Calculated properties

formula, space group, system, theory, remark, result
non-crystalline Al₂O₃ carrying 7.2 fluorine atoms per nm² of surface, -, "F atom (bonded to Xe) of intact adsorbed XeF2, 0.90 nm⁻² coverage", r2SCAN on r2SCAN+rVV10 geometries, "one small patch, and a learned potential made the glass; the surface is metastable, as it has a lower form; at best metastable, as a reacted form is lower", Bader charge of F (ground state) -0.52 e
bare ruthenium (0001) substrate, -, "band of the antisymmetric C-H stretch of CH3 bonded to C (2 modes per cell) at the reacting site before the step Et* + H* → C2H6 (earlier: C2H6 dissociates at a bond to H), 1.0 nm² supercell", rev-vdW-DF2, such values missed their lab check in r2SCAN+rVV10, harmonic wavenumber (intensity-weighted mean) 2990 cm-1
amorphous-phase InGaZnO₄, -, "O atom (bonded to 2 In and 1 Zn; 1.61 Å from the defect) at interstitial H (charge -1; as a hydroxyl; nearest metals Ga at 2.6 Å, Zn at 2.6 Å, Zn at 2.8 Å, In at 2.9 Å and In at 3.1 Å)", r2SCAN, "not checked against measurements; a learned potential made the glass; metals trap two of the electrons, and in HSE06 such forms are almost never as stable as charge +1; without the cell's charged background, about 0.2 eV higher per unit of positive charge; with the core hole its sign may differ", initial-state O 1s binding-energy shift (relative to its element's mean in the defect-free film) -0.19 eV; initial-state O 1s binding-energy shift (relative to the same atom without the defect) 0.22 eV
hexagonal GeO₂, -, "N atom occupying an O lattice site, charge 0, spin 1/2, about C1 symmetry, nucleus: O with 2 Ge at 1.74 to 1.75 Å, 2.89 Å from the atom with the most spin", DD-PBE0 on HSE06 geometries, -, isotropic ¹⁷O hyperfine coupling a -6.24 MHz; axial ¹⁷O hyperfine coupling b (A∥ = a + 2b) -3.52 MHz; quadrupole coupling eQVzz/h of ¹⁷O -7.57 MHz; net spin on the atom (in its Voronoi cell) 0.018 electrons
Al, Fm-3m, "Ta on Al's site, 108-site supercell", r2SCAN, -, magnetic moment of Ta 0.00 μB
"HfO₂:C (Pca2₁, C on 6.25% of cation sites)", -, "fully relaxed, one Hf₃₀C₂O₆₄ special quasirandom structure (SQS), single-domain, x_1 along the long axis and x_3 along P, with P referenced to fluorite", PBEsol, not checked against measurements, elastic constant C11 350 GPa; elastic constant C22 358 GPa; elastic constant C33 372 GPa; elastic constant C23 124 GPa; elastic constant C13 114 GPa; elastic constant C12 130 GPa
4H-SiC, P6₃mc, "Zr atom occupying a Si lattice site, 1×10²⁰ cm⁻³ neutral defects on silicon k sites in 4H, averaged over crystal directions", HSE06 (partly with r2SCAN force constants) + T-matrix and Boltzmann transport, "the same calculation in r2SCAN missed its lab check; from a small supercell, whose images affect the defect strongly", reduction of the lattice thermal conductivity at 300 K 63 %; added thermal resistivity at 300 K 3.7 m K/kW
β-ZrF4(100) with one added ZrF4 unit, -, "reaction Zr* + 4 F* + HCl(g) → ZrF3Cl(g) + HF(g) at the added Zr atom (originally bonded to 6 F), 1.54 nm² cell", ωB97M-V//r2SCAN+rVV10, r2SCAN+rVV10 missed its lab check on which materials etch, overall reaction energy per atom removed 2.26 eV
polar Pca2₁ HfO₂ with cation-site fractions of 6.25% La and 3.12% Mo, -, "zero stress, single Hf₂₉La₂MoO₆₄ SQS, homogeneous polarization switching via the tetragonal phase", r2SCAN+rVV10, -, volume per cation site (at the transition state) 33.95 Å³; calculated band gap (at the transition state) 2.44 eV
"self-trapped hole center in a-In₂O₃ (peroxide configuration, q = +2)", -, -, DD-PBE0, "a learned potential made the glass; not checked against measurements, and a related check on crystals missed", standard deviation over sites at the top of the valence band of the transition level (+2/0) 0.06 eV; standard deviation over sites at the top of the valence band of the transition level above valence band (+2/0) 0.09 eV
gaseous VF4, -, name: vanadium tetrafluoride, binary-encounter-Bethe (BEB) theory on Hartree-Fock orbitals with an ωB97M-V threshold, not checked against measurements; its ionization threshold is unsure; Hartree-Fock's electronic state may differ from DFT's; a structure keeps a stray imaginary mode, total electron-impact ionization cross section at 100 eV 6.18 Å²; total electron-impact ionization cross section at 200 eV 5.99 Å²; total electron-impact ionization cross section at 500 eV 4.13 Å²; total electron-impact ionization cross section at 1000 eV 2.68 Å²
amorphous HfO₂ with 7.5 HBr nm⁻² adsorbed on the clean surface, -, "reaction HBr(g) → HBr(surface, split or whole), surface unit cell of 1.20 nm²", HSE06//r2SCAN+rVV10, "not checked against measurements; a rebuilt layer, which a real surface needn't reach; one patch of a glass that a learned potential made", mean reaction energy (from zero up to this coverage) -1.08 eV; mean reaction energy (from 5.0 per nm² up to this coverage) -0.58 eV
β-Si₃N₄(0001) surface with 6.0 NH₂ and 6.0 NH groups per nm², -, "surface N atom (bonded to 2 H and Si, and to Hf of the adsorbate; donating an H bond to N; level with the adsorbate-free surface's top heavy atom) beside intact adsorbed Hf(OEt)4, 0.67 nm⁻² coverage", HSE06 ΔSCF on r2SCAN+rVV10 geometries, "its lab check passed, but had no case like this", "core-level N 1s binding energy (from the vacuum level of the adsorbate-free surface, calibrated to one measured line) 402.47 eV; core-level N 1s binding-energy shift (relative to the substrate's own line) 2.04 eV"
CH₃C(C)O* → CH₃CC* + O* step on ruthenium/silicon-terminated CsCl-type RuSi(110), -, -, harmonic transition-state theory on r2SCAN+rVV10//rev-vdW-DF2, "the same calculation in rev-vdW-DF2 missed its lab check on barriers; the barrier may be far too high, as the path may not begin at the reactant's lowest pose", "log10 of the forward rate constant in s⁻¹ (200 °C) 6.5; log10 of the forward rate constant in s⁻¹ (300 °C) 7.7; log10 of the forward rate constant in s⁻¹ (400 °C) 8.6; log10 of the backward rate constant in s⁻¹ (300 °C, per site at unit coverages) 4.7"
surface reaction Al(N(CH₃)₂)I(ads) → Al(N(CH₃)₂)(ads) + I(ads) on Al₃Sc(111) with Al/Sc termination, -, -, RPBE//rev-vdW-DF2, -, activation barrier from the adsorbed reactant 0.14 eV
a (101) superlattice of rutile TiO2 and GeO2, -, "1 and 1 cation planes in turn, stress-free, space group P21/c, the ideal rutile cell's axes, single domain at 0 K and fixed strain", r2SCAN+rVV10 with PBEsol's Born charges and ε∞, this method missed its lab check; undoped rutile TiO2 comes out much too soft, permittivity between fields of ±1 MV/cm (normal to the layers) 39.8; polarization induced by 1 MV/cm (normal to the layers) 3.43 μC/cm²; energy density stored at 1 MV/cm (normal to the layers) 1.72 J/cm³
bare Cu(111), -, "RuO4 adsorbed on a full inhibitor layer of ethanol (bound by EtOH → C2H5O* + ½ H2; 4.7 per nm²), less one molecule per cell,, 1.48 nm² cell", r2SCAN+rVV10, "not checked against measurements; the inhibitors move aside, over an unknown barrier", molecular adsorption energy (negative if bound) -3.78 eV
gas-phase dissociative ionization e⁻ + InMe(NHMe) → InMe⁺ + NHMe + 2 e⁻, -, -, r2SCAN-D4//ωB97X-D3(BJ), not checked against measurements, thermochemical threshold energy at 0 K 8.58 eV
polar orthorhombic (Pca21) ZrO2 with Sc on 6.25% of the cation sites and Ta on 6.25% of the cation sites, -, "stress-free, one quasi-random Zr28Sc2Ta2O64 cell, uniform polarization reversal with oxygen crossing the cation planes, through Pbcm", r2SCAN, the same calculation in r2SCAN+rVV10 missed its lab check; real films switch at far lower fields, intrinsic coercive field from the path's steepest slope (forward) 14.7 MV/cm; intrinsic coercive field from the path's steepest slope (backward) 14.7 MV/cm
gaseous RuO(OH), -, name: hydroxooxoruthenium, PBE0-D3(BJ)//ωB97X-D3(BJ), not checked against measurements; a ground state's spin is unsure, vertical ionization energy 8.51 eV; adiabatic ionization energy 8.41 eV; vertical electron affinity 1.37 eV; adiabatic electron affinity 1.50 eV; anion vertical detachment energy 1.59 eV
"thermal atomic layer deposition of CoSi from CoCl₂, followed by Si₂Cl₆ and then H₂, on the mixed Co/Si-terminated CoSi(100) surface", -, "doses: 10 Pa for 2 s then 100 Pa for 10 s then 100 Pa for 10 s, with 5 s purges", a mean-field microkinetic model on rev-vdW-DF2 (worse than guessing on published processes), this model missed its lab check; growth from the precursor alone may be false; some by-products' volatility is assumed; rests on which adsorbates are assumed to crowd each other; the window has gaps; a dose's limit may be the assumed depth at some temperatures, highest temperature of the ALD window (scanned from 50 to 400 °C) 400 °C
methylated a-SiO₂ (SiOCH model) with 2.8 Si-CH₃ and 1.4 OH per nm², -, "reaction [C5H9N2]* + RuO4 → [C5H9N2]O2RuO2* at a full inhibitor layer of 1,3-dimethylimidazol-2-ylidene (bound by IMe + H* → C5H9N2*; 0.7 per nm²), 1.45 nm² surface unit cell", HSE06-D3(BJ)//r2SCAN+rVV10, "not checked against measurements; a product has no bond to the surface, and might desorb; one patch of a glass that a learned potential made; the slab may have a lower form", reaction energy (from the separated reactants to the adsorbed products) -1.85 eV
bare Ir(111) slab, -, "surface Ir atom (bonded to 9 Ir, and to C of the adsorbate; 0.1 Å above the adsorbate-free surface's top heavy atom; one of 2 alike) beside intact adsorbed C2H4, 0.98 nm⁻² coverage", PBEsol ΔSCF on r2SCAN+rVV10 geometries, -, "core-level Ir 4f7/2 binding energy (from the Fermi level, calibrated to one measured line) 60.44 eV; core-level Ir 4f7/2 binding-energy shift (relative to the substrate's own line) -0.36 eV"
a-InZnO (In:Zn = 1:5), -, "Zn atom (neighbours O at 1.92, 2.00 and 2.06 Å; H at 1.63 Å; nearest metal Zn at 2.58 Å; 1.63 Å from the defect) at an O vacancy holding one H (charge +1; as H on metal; the missing O was bonded to 4 Zn; nearest metals Zn at 1.9 Å, Zn at 2.0 Å, Zn at 2.0 Å, Zn at 2.8 Å and Zn at 3.1 Å)", LAK on r2SCAN geometries, such values missed their lab check; a learned potential made the glass, quadrupole coupling C_Q of ⁶⁷Zn 18.2 MHz; field-gradient asymmetry η 0.32